First-principles data

hexagonal Bi₂Si₃O₉ in P6₃/m, substitutional beryllium impurity at the bismuth site, 1 out of 4 by HSE06 (remark: doubtful: a missing or small moment may come from starting with too little spin, or none) → theoretical widest gap near the Fermi level 5.479 eV, theoretical gap between filled and empty levels 0.000 eV
monoclinic CoPtSi₂(001) surface in P2₁, 4.7 Å thick film by PBEsol → surface energy 1.03 J/m²
monoclinic InGa₂Sb₃ in C2, substitutional aluminum impurity at the indium site, 1 out of 6 by r2SCAN → density of states within about 0.4 eV of the Fermi level 0.343 states/eV per atom
MgAgSb in I-4c2, Cd substituting for Ag (9-fold site), 1 in 8 by r2SCAN+D3(BJ)-ATM+SOC (remark: doubtful: it includes the strain energy of another functional's geometry) → substitution energy 0.77 eV
rhombohedral AgIn₃Sn₂S₈ in R3m by HSE03 (remark: doubtful: the average over energy may be far from the value at the Fermi level itself, and can even change the other way) → density of states within about 0.4 eV of the Fermi level 0.059 states/eV per atom
cubic ZnTa₂N₄ in Fd3̄m by mBEEF → mean electron mass 0.21 electron masses
Ba6RhPd2Au in R3, Mn substituting for Rh, 1 in 4 by PBEsol → substitution energy 2.33 eV
trigonal In₄Se₃S in P3̄m1, neutral sulfur monovacancy, periodic cell with 48 atoms by HSE06+D3(BJ) → theoretical widest gap near the Fermi level 0.934 eV, theoretical gap between filled and empty levels 0.934 eV
monoclinic Mo₃S₅Te in Cm, sheet, 1L by vdW-DF (remark: doubtful) → ionization potential 5.29 eV
tetragonal Ta₄Pt(100) surface in I4/m, 10.6 Å thick film by r2SCAN+D3(BJ)+SOC → theoretical band gap 0.00 eV
monoclinic Sn₃GeS₄Se₄ in Pm, sheet, 2-layer-thick film by r2SCAN+rVV10 → electron affinity 5.42 eV
orthorhombic Cs₂TlAs(010) surface in Amm2, 5.6 Å thick film by HSE12 → electron affinity 0.81 eV
Sc5Co in C2/m, (110) surface, 12.4 Å film by r2SCAN → density of states within about 0.2 eV of the Fermi level 1.308 states/eV per atom
orthorhombic Cs₂KLi₃Se₃O₁₂ in Imm2 by r2SCAN (remark: doubtful) → hole mass (harmonic mean over directions) 2.540 m_e
Ag3MnP2O8 in P-1 by PBE0 → theoretical widest gap near the Fermi level 3.636 eV, theoretical gap between filled and empty levels 3.636 eV, largest spin moment on one atom 3.489 μB
hexagonal ErCuSi in P6₃/mmc, substitutional lutetium impurity at the erbium site, 1 out of 8 by HSEsol → spin polarisation near the Fermi level 17.39 %, net spin moment of the cell 21.33 μB, largest spin moment on one atom 3.033 μB
orthorhombic Co₂NiCuAl₄ in Amm2, neutral copper monovacancy, 32-atom cell, μi = μi(pure element) by LDA (remark: doubtful: it includes the strain energy of another functional's geometry) → defect formation energy 0.33 eV
monoclinic TiTa₂C₂(110) surface in C2/c, 4.4 Å thick film by HSE06 → density of states within about 0.2 eV of the Fermi level 0.286 states/eV per atom
monoclinic BeCdZn₂S₄ in Cm, neutral sulfur monovacancy (site 6 of 8), 32-atom cell, μi = μi(pure element) by LDA (remark: doubtful: it includes the strain energy of another functional's geometry) → defect formation energy 3.66 eV
monoclinic CaPd₆Cu₆ in C2/m, neutral palladium antisite on the copper site (site 2 of 2), periodic cell with 26 atoms by r2SCAN → mean outward shift of the defect site's first shell of neighbours 0.049 Å, largest shift of a host atom 0.066 Å
CaZn3Ga in I4mm, (100) surface, 8.3 Å film by SCAN+rVV10 → density of states within about 0.2 eV of the Fermi level 0.380 states/eV per atom
orthorhombic MgNi₅ in Cmmm by PBEsol+DMFT → largest lasting moment of a d shell in the paramagnet 0.253 μB, largest instantaneous moment of a d shell 1.008 μB, mass enhancement of the quasiparticles 2.125
tetragonal Sc₄WRu₅ in P4/mmm by optB88-vdW → theoretical band gap 0.00 eV
Zr₃TiS₈, neutral zirconium monovacancy in a sheet, periodic cell with 36 atoms by r2SCAN → theoretical widest gap near the Fermi level 1.275 eV, theoretical gap between filled and empty levels 1.275 eV
AgAl, (100) film, about 9 Å thick ({110} on the underlying cubic axes), with Ga for the outermost Al by r2SCAN (remark: doubtful) → density of states within about 0.2 eV of the Fermi level 0.346 states/eV per atom
Zn2HfO4 in Imma, Sb substituting for Zn (4-fold site), 1 in 8 by LDA (remark: doubtful: it includes the strain energy of another functional's geometry) → substitution energy 3.60 eV
cubic Ni₄SnSiO₈ in F4̄3m by HSE06 (remark: doubtful: it includes the strain energy of another functional's geometry) → energy of mixing from Ni2SiO4 and Ni2SnO4 in the Fd-3m structure 21.98 meV/atom
In5Ga3TeSe7 in P3m1, Al substituting for In (site 5 of 5), 1 in 15 by HSE06+D3(BJ) (remark: doubtful: it includes the strain energy of another functional's geometry) → substitution energy -0.46 eV
trigonal Co₂AuCu₃Sn₆(112̄0) surface in P312, 7.0 Å thick film by r2SCAN → work function 4.29 eV
GdRhSi in Pnma, (110) surface, 3.7 Å film by PBEsol → surface energy 1.78 J/m²
AuPd2InSn2 in P-3m1, (11-20) surface, 6.8 Å film by PET-MAD-S 1.6 (machine-learned potential) → surface energy 0.74 J/m²
tetragonal ScTiGe in P4/nmm by r2SCAN → density of states within about 0.4 eV of the Fermi level 0.773 states/eV per atom